DFT results

Task: estimate the DFT-PBEsol result for a (112̄0) slab of terbium aluminum germanide TbAl₂Ge₂ in P3̄m1, #164 (8.4 Å thin film).
Answer: E_surf 1.10 J m⁻²

Q: What does DFT-PBEsol give for a Ba₆NO₃F₂(010) slab in C2/m, #12 (11.7 Å thin film)?
A: The E_surf is 0.40 J m⁻².

Task: estimate the r2SCAN+SOC result for the (10-10) surface of La2Cu3Ga6 in P-62m (19.7 Å film) (remark: doubtful: it includes the strain energy of another functional's geometry).
Answer: E_surf 1.23 J m⁻²

Q: What does r2SCAN+D3(BJ)-ATM give for a (100) slab of NbRh₂Zn intermetallic in I4/mmm, #139 (6.1 Å thin film)?
A: The E_surf is 2.70 J m⁻².

Task: estimate the MACE-MPA-0 (machine-learned potential) result for a Pb₃S₂Br₂(001) slab in C2/m, #12 (7.6 Å thin film).
Answer: E_surf 0.05 J m⁻²

Q: What does DFT-r2SCAN give for the (10-11) surface of Au3Ag2In3 in P63/mcm (11.0 Å film)?
A: The E_surf is 0.79 J m⁻².

Task: estimate the r2SCAN+rVV10 result for a (112̄0) slab of lanthanum nickel germanide LaNiGe in P6₃/mmc, #194 (8.2 Å thin film).
Answer: E_surf 1.55 J m⁻²

Task: estimate the HISS result for a La₂YRhPd₂Sn₃(010) slab in Amm2, #38 (13.1 Å thin film) (remark: doubtful: it includes the strain energy of another functional's geometry).
Answer: E_surf 1.14 J m⁻²

Task: estimate the DFT (LDA) result for a (112̄0) slab of cadmium oxide CdO in P6₃/mmc, #194 (9.6 Å thin film) (remark: doubtful: it includes the strain energy of another functional's geometry).
Answer: E_surf 1.21 J m⁻²
In the lab, CdO (Fm-3m) shows a mean surface energy of 0.5 J/m² (rough surface enthalpy from heat of dissolution of powder, heat of solution calorimetry).

Task: estimate the PET-MAD-S 1.6 (machine-learned potential) result for a (010) slab of indium aluminum sulfide InAlS₂ in Ima2, #46 (4.5 Å thin film).
Answer: E_surf 0.51 J m⁻²

Task: estimate the DFT-PBEsol result for a (100) slab of Sc₂Pt₅Zn intermetallic in Pbam, #55 (8.3 Å thin film).
Answer: E_surf 2.23 J m⁻²

Q: What does r2SCAN+D4 give for the (100) surface of Hg3STe2 in Imm2 (4.5 Å film)?
A: The E_surf is 0.20 J m⁻².